Simulation summary

formula, symmetry, functional, cell volume per atom [Å3/atom]
rhombohedral NaHf4Ta5C8Sb2, R-3m, r²SCAN, 13.8